First-principles data

Task: estimate the r²SCAN+rVV10 result for CsAgAu$_2$Se$_2$ (space group C2/m, no. 12).
Answer: valence-band hole effective mass at an angle of 6° to the reciprocal axis a* 0.38 m₀, effective hole mass parallel to b 0.43 m₀ and m* of holes at 6° from the c-axis 0.79 m₀

Task: estimate the r²SCAN+U result for Ca2FeSbO6 (space group P21/m).
Answer: effective hole mass parallel to b 0.83 m₀, hole mass along an axis tilted 7° from [10$\bar{1}$] 13 m₀ and hole mass along an axis tilted 9° from [101] 31 m₀

Task: estimate the r2SCAN meta-GGA result for FrAlH4 (space group I4_1/amd).
Answer: basal-plane hole effective mass 2.5 m₀ and hole effective mass along the c axis 2.6 m₀

Task: estimate the r²SCAN+U+rVV10 result for Mg$_5$VCl$_{12}$ (space group C2/m, no. 12).
Answer: effective hole mass parallel to b 12 m₀ and m$_h$* along a 32 m₀

Task: estimate the r²SCAN+rVV10 result for C$_2$H$_6$S$_2$ (space group P2$_1$/c, no. 14).
Answer: m$_h$* along a 2.3 m₀, effective hole mass parallel to b 8.7 m₀ and out-of-plane hole effective mass (⊥ ab) 11 m₀

Q: What does r²SCAN+rVV10 give for C16H15FN2Pd (space group C2/c)?
A: The hole effective mass along the c axis is 5.1 m₀ and the effective hole mass parallel to b is 33 m₀.

Q: What does r²SCAN+rVV10 give for Rb$_2$NaYBr$_6$ (space group P2$_1$/c, no. 14)?
A: The out-of-plane hole effective mass (⊥ ab) is 5.3 m₀, the m$_h$* along a is 7.2 m₀ and the effective hole mass parallel to b is 9.0 m₀.

Task: estimate the r²SCAN+U result for V$_3$Mo(PO$_4$)$_6$ (space group P1, no. 1).
Answer: hole mass along an axis tilted 7° from [110] 6.0 m₀, hole mass along an axis tilted 9° from [1$\bar{1}$$\bar{1}$] 14 m₀ and valence-band hole effective mass at an angle of 18° to the reciprocal axis c* 20 m₀

Task: estimate the r²SCAN+U result for Na2Ni2CoO6 (space group C2/m).
Answer: m$_h$* along a 1.7 m₀, effective hole mass parallel to b 1.9 m₀ and out-of-plane hole effective mass (⊥ ab) 25 m₀

Task: estimate the r²SCAN+U result for Li2V(CO3)2 (space group P21/c).
Answer: m$_h$* along a 3.9 m₀

Task: estimate the r²SCAN+rVV10 result for RbSr$_3$Br$_7$ (space group C2/m, no. 12).
Answer: [101] hole mass 1.1 m₀, effective hole mass parallel to b 7.7 m₀ and hole mass along an axis tilted 15° from [10$\bar{1}$] 36 m₀

Task: estimate the r²SCAN+rVV10 result for GaSiSe$_3$ (space group C2/m, no. 12).
Answer: effective hole mass parallel to b 0.62 m₀, hole effective mass at 9° from the a axis 0.86 m₀ and valence-band hole effective mass at an angle of 9° to the reciprocal axis c* 1.6 m₀

Task: estimate the r2SCAN meta-GGA result for LaGeSbO$_6$ (space group P312, no. 149).
Answer: basal-plane hole effective mass 3.4 m₀ and hole effective mass along the c axis 3.5 m₀

Q: What does r2SCAN meta-GGA give for Ca$_3$(BO$_3$)P (space group P6$_3$/mmc, no. 194)?
A: The basal-plane hole effective mass is 43 m₀ and the hole effective mass along the c axis is 0.57 m₀.

Task: estimate the r²SCAN+rVV10 result for ZnICl (space group Cmmm, no. 65).
Answer: m$_h$* along a 0.69 m₀, hole effective mass along the c axis 4.4 m₀ and effective hole mass parallel to b 14 m₀

Task: estimate the r2SCAN meta-GGA result for Cs3(BF4)F2 (space group Cmc21).
Answer: hole effective mass along the c axis 6.7 m₀